First-principles data

Formula & Case & Functional & Remark & Result \\
\hline
clean C54-TiSi$_2$(001) & N atom (bonded to 2 C and Si, and to Ti of the surface; one of 2 alike) of intact adsorbed SiH2(NEt2)2, adsorbate coverage of 0.64 per nm² & r2SCAN ΔSCF on r2SCAN+rVV10 geometries & not checked against measurements; the thin slab distorts; the surface is metastable, as it has a lower form; partly dissociated, with a bond stretched by over 18% & core-level N 1s binding-energy shift (relative to N bonded to 2 C and Si in gaseous SiH2(NEt2)2, after adding the adsorbate-free surface's work function) -1.53 eV; initial-state part of the N 1s shift (relative to N bonded to 2 C and Si in gaseous SiH2(NEt2)2, after adding the adsorbate-free surface's work function) 0.89 eV; final-state (screening) part of the N 1s shift (relative to N bonded to 2 C and Si in gaseous SiH2(NEt2)2, after adding the adsorbate-free surface's work function) -2.42 eV \\
electron-attachment-induced cleavage of vapor-phase NbCl$_2$ into neutral NbCl and the atomic chlorine anion & - & ωB97M-V//ωB97X-D3(BJ) & not checked against measurements & reaction threshold energy from thermochemistry at 0 K 1.42 eV \\
reaction Mo(PhEt)2* → Mo(cyclo[C(CHCH3)CHCHCHCHCH])(PhEt)* + H* on Mo(110) precovered with 4.6 NH per nm² & 1.75 nm² cell, PhEt: ethylbenzene & harmonic transition-state theory on RPBE//rev-vdW-DF2 & may be too fast, as any rise to the separated fragments isn't counted; the reactant is unbound in this method, so this means little & log10 of the forward rate coefficient in s⁻¹ at 200 °C 13.0; log10 of the forward rate coefficient in s⁻¹ at 300 °C 13.0; log10 of the forward rate coefficient in s⁻¹ at 400 °C 13.0 \\
H$_2$O⁺ + BH + 2e⁻ fragmentation channel of gas-phase BH(OH$_2$) under electron impact & - & CCSD(T)//ωB97X-D3(BJ) & not checked against measurements; a structure keeps a stray imaginary mode; the neutral has a lower form & reaction threshold energy from thermochemistry at 0 K 12.75 eV \\